At the hybrid DFT (HSE06) level, a neutral vacancy on the ruthenium sublattice (VRu) (14-fold site) in Nb1 Ru3 Si2 (P4/mmm) (24 atoms per supercell) shows a mean density of states in a window of roughly ±0.4 eV centred on E_F of 0.390 states/eV per atom.
At the r²SCAN-L level, Al9 Mo1 Nb1 Ta1 (Fmm2) shows a mean density of states in a window of roughly ±0.4 eV centred on E_F of 0.316 states/eV per atom.
According to hybrid DFT (HSE06), a neutral oxygen interstitial defect (Oᵢ) in Bi1 Cu4 P10 (R3m) (30 atoms per supercell) has a mean density of states in a window of roughly ±0.4 eV centred on E_F of 0.022 states/eV per atom.
At the rev-vdW-DF2 level, tin replacing vanadium (Sn_V) in 1T-VSe₂ (1/9 substitution) (remark: not the ground state; doubtful) shows a mean density of states in a window of roughly ±0.4 eV centred on E_F of 0.663 states/eV per atom.
At the DFT (PBEsol) level, indium replacing germanium (InGe) (next to 1 Ge and 3 Sn) in Ge5 Si2 Sn5 (Pm) (1/10 substitution) shows a mean density of states in a window of roughly ±0.4 eV centred on E_F of 0.164 states/eV per atom.
According to rev-vdW-DF2, Cu3SbSe4 (P-43m) has a mean density of states in a window of roughly ±0.4 eV centred on E_F of 0.444 states/eV per atom.
According to DFT (r2SCAN), oxygen replacing boron (OB) in B2 Ru1 (Pmmn) (1/16 substitution) has a mean density of states in a window of roughly ±0.4 eV centred on E_F of 0.225 states/eV per atom.
According to HISS, neutral antisite palladium on the platinum sublattice (PdPt) in Cu6 Pd1 Pt1 (P4/mmm) (32 atoms per supercell) has a mean density of states in a window of roughly ±0.4 eV centred on E_F of 0.217 states/eV per atom.